Q: What does transition-state theory on RPBE//r²SCAN+rVV10 give for the reaction SiH2Cl2(g) → SiHCl2* + H* (dissociative adsorption) at neighbouring atoms of two dimers in one row (bare Si and bare Si) on otherwise H-covered Si(001) with a (2×1) reconstruction (A = 2.36 nm² per surface cell) (remark: r2SCAN+rVV10 missed its lab check on barriers; a barrierless path may exist)?
A: The log₁₀ of the rate of crossing the barrier from the gas, per free site, in s⁻¹, at p = 1 Torr and T = 400 °C is 0.2, the log₁₀ of the rate of crossing the barrier from the gas, per free site, in s⁻¹, at p = 1 Torr and T = 600 °C is 0.7, the log₁₀ of the rate of crossing the barrier from the gas, per free site, in s⁻¹, at p = 1 Torr and T = 800 °C is 1.0 and the log₁₀ of the rate of crossing the barrier from the gas, per free site, in s⁻¹, at p = 1 Torr and T = 1000 °C is 1.3.